Simulation summary

Compound	Symmetry	Case	measured	Method	Result
BaSnO2Se	No. 123	-	-	DFT (PBE)	ρ 6.095 g/cc; mean nearest-neighbour distance 2.447 Å; a-axis length 4.343 Å; lattice parameter c 5.301 Å; mean Se-site bond distance (CN = 2) 2.650 Å
V2WHf2C5	No. 166	-	-	DFT (PBEsol)	ρ 11.26 g/cc; mean nearest-neighbour distance 2.157 Å; a-axis length 3.092 Å; lattice parameter c 37.55 Å; mean Hf-site bond distance (CN = 6) 2.247 Å
Co2Pd	No. 139	-	-	DFT (PBE)	ρ 9.953 g/cc; mean nearest-neighbour distance 2.494 Å; a-axis length 2.644 Å; lattice parameter c 10.70 Å; mean Co-site bond distance (CN = 14) 2.723 Å
Fe2CoPt	No. 47	-	-	DFT (PBEsol)	ρ 12.48 g/cc; mean nearest-neighbour distance 2.495 Å; a-axis length 2.637 Å; lattice parameter b 3.519 Å; lattice parameter c 5.244 Å; mean Pt-site bond distance (CN = 12) 2.617 Å
TaHf2C3	No. 164	-	-	DFT (PBEsol)	ρ 13.53 g/cc; mean nearest-neighbour distance 2.260 Å; a-axis length 3.213 Å; lattice parameter c 7.882 Å; mean Hf-site bond distance (CN = 6) 2.291 Å
Ge2Ga2Te5	No. 164	-	-	rev-vdW-DF2	ρ 6.269 g/cc; mean nearest-neighbour distance 2.841 Å; a-axis length 4.122 Å; lattice parameter c 16.61 Å; mean Ga-site bond distance (CN = 6) 2.919 Å
Zr2InBiTe2	No. 115	-	-	DFT (PBEsol)	ρ 8.629 g/cc; mean nearest-neighbour distance 2.997 Å; a-axis length 4.103 Å; lattice parameter c 8.702 Å; mean In-site bond distance (CN = 8) 3.008 Å
Ga4TeSe2S	No. 160	-	-	PBE+D3(BJ)	ρ 4.989 g/cc; mean nearest-neighbour distance 2.466 Å; a-axis length 3.810 Å; lattice parameter c 47.37 Å; mean Ga-site bond distance (CN = 4) 2.484 Å
CdHgAsCl	No. 156	-	-	DFT (PBE)	ρ 5.533 g/cc; mean nearest-neighbour distance 2.638 Å; a-axis length 4.546 Å; lattice parameter c 7.100 Å; mean As-site bond distance (CN = 4) 2.618 Å
indium	No. 220	-2% equibiaxial strain in (001)	unstrained In (face-centred tetragonal, I4/mmm): density 7.3 g/cm³ (293 K)	r2SCAN meta-GGA	ρ 7.269 g/cc; mean nearest-neighbour distance 3.153 Å; shortest In–neighbor distance in the first coordination shell 3.153 Å; longest In bond length in the first coordination shell 3.229 Å; perpendicular strain ε_⊥ along the (001) normal 2.952 %
In3ScO6	R3	-	-	DFT (PBE)	ρ 6.273 g/cc; mean nearest-neighbour distance 2.121 Å; a-axis length 5.508 Å; lattice parameter c 14.67 Å; mean Sc-site bond distance (CN = 6) 2.148 Å
SnPb3Se2Te2	Pm	-	-	rev-vdW-DF2	ρ 7.497 g/cc; mean nearest-neighbour distance 3.040 Å; a-axis length 4.547 Å; lattice parameter b 4.460 Å; lattice parameter c 12.60 Å; β angle of the conventional unit cell 90.55 °